With r²SCAN+rVV10, we obtain for tetragonal Ag$_{3}$GeTe$_{4}$ (I$\bar{4}$2m) an E$_{form}$ of -0.04 eV/atom.
Calculations on ZrTiN2 (R-3m) with r2SCAN yield a bulk modulus B of 261 GPa.
Calculations on triclinic copper tungstate with r²SCAN+U+rVV10 yield a net spin moment of 0.00 μB per atom.
With r2SCAN, we obtain for trigonal CsPaAs$_{2}$ (P$\bar{3}$m1) a net spin moment of 0.00 μB per atom.
Calculations on Sr2CaZn2 (I4/mmm) with r2SCAN yield a calculated bandgap of 0.00 eV.
With r2SCAN, we obtain for a trigonal LiB$_{3}$N(0001) slab (P$\bar{3}$m1) a VBM depth below vacuum of 2.66 eV.
Calculations on rhombohedral Ni$_{13}$IrO$_{14}$ (R$\bar{3}$) with r²SCAN+U yield a net spin moment of 0.04 μB per atom.
With DD-r²SCANH with spin-orbit coupling, we obtain for trigonal ZnTa$_{2}$O$_{6}$ (zinc tantalate) (P321) an E$_{g}$^dir − E$_{g}$ (DD-r2SCANH) of 0.00 eV.